DFT results

CaNi₅ (P6/mmm)
functional: r2SCAN
total magnetic moment per atom: 0.43 μ_B/atom

technetium trioxide fluoride (TcO₃F) (P2₁/c)
functional: r²SCAN+rVV10
total magnetic moment per atom: 0.00 μ_B/atom

CuInZrSe3 (Cmcm)
functional: r²SCAN+rVV10
total magnetic moment per atom: 0.00 μ_B/atom

KNb₁₂C₆O₆ (P3̄1m)
functional: r2SCAN
total magnetic moment per atom: 0.00 μ_B/atom

Li2Ga2SiTe2S4 (I-42d)
functional: r2SCAN
total magnetic moment per atom: 0.00 μ_B/atom

RhTi₄Te₁₀ (C2/m)
functional: r²SCAN+rVV10
total magnetic moment per atom: 0.00 μ_B/atom

Ag₃TaO₄ (P4₁22)
functional: r2SCAN
total magnetic moment per atom: 0.00 μ_B/atom

MgZr2Cu2 (P4/mbm)
functional: PBEsol
total magnetic moment per atom: 0.00 μ_B/atom

Cd₅Zn₇Se₈S₄ (P1)
functional: r2SCAN
total magnetic moment per atom: 0.00 μ_B/atom

iron sesquioxide (Fe₂O₃) (Pbcn)
functional: HSE06
total magnetic moment per atom: 0.00 μ_B/atom
expt.: Fe2O3 (maghemite (γ)): saturation moment per atom 0.486 μB (0 K)

Fe₈Pt (I4/mmm)
functional: r2SCAN
total magnetic moment per atom: 2.49 μ_B/atom

Ca₃SnO (P6₃/mmc)
functional: HSE06
total magnetic moment per atom: 0.00 μ_B/atom

YFe₂O₅ (P1̄)
functional: r²SCAN+U
remark: the magnetic order is undecided
total magnetic moment per atom: 0.00 μ_B/atom

KInHfTeSe₆ (P312)
functional: r²SCAN+rVV10
total magnetic moment per atom: 0.00 μ_B/atom

PdPtGe₂ (P2₁/m)
functional: r2SCAN
total magnetic moment per atom: 0.00 μ_B/atom

LaBi8Fe7(BO3)16 (R-3)
functional: r²SCAN+U
total magnetic moment per atom: 0.06 μ_B/atom

Ga3W2Se7 (P-6)
functional: vdW-DF-cx
total magnetic moment per atom: 0.00 μ_B/atom

MgSnSe₃ (Fddd)
functional: r²SCAN+rVV10
total magnetic moment per atom: 0.00 μ_B/atom

silver bismuth diselenide (AgBiSe₂) (Pnma)
functional: r²SCAN+rVV10
total magnetic moment per atom: 0.00 μ_B/atom

tellurium(VI) oxide (TeO₃) (Cmcm)
functional: r2SCAN
total magnetic moment per atom: 0.00 μ_B/atom

ordered MgTe₀.₂₅Se₀.₇₅ (P4̄3m)
functional: r²SCAN+rVV10
total magnetic moment per atom: 0.00 μ_B/atom

Sc2W3C5 (R-3m)
functional: r2SCAN
total magnetic moment per atom: 0.00 μ_B/atom

FrRbS (P6₃/mmc)
functional: rev-vdW-DF2
total magnetic moment per atom: 0.00 μ_B/atom

Ba₅PtAuAl₁₈ (P1̄)
functional: r2SCAN
total magnetic moment per atom: 0.00 μ_B/atom

Zn2SiO4 (Fd-3m)
functional: r2SCAN
total magnetic moment per atom: 0.00 μ_B/atom

BaLaIrH6Te (P2/m)
functional: r2SCAN
total magnetic moment per atom: 0.00 μ_B/atom

AgNpO₄ (R3̄m)
functional: r2SCAN
total magnetic moment per atom: 0.00 μ_B/atom

Ti2Co5Al3 (R-3m)
functional: r2SCAN
total magnetic moment per atom: 0.00 μ_B/atom

Na₃In₂P₃ (Cmc2₁)
functional: r²SCAN+rVV10
total magnetic moment per atom: 0.00 μ_B/atom

MnRhPdIn (P21/m)
functional: r2SCAN
total magnetic moment per atom: 0.00 μ_B/atom

Ag3CrF6 (P21/c)
functional: r2SCAN
remark: the magnetic order is undecided
total magnetic moment per atom: 0.30 μ_B/atom

Al₄SiAs₂Te (I4̄)
functional: r2SCAN
total magnetic moment per atom: 0.00 μ_B/atom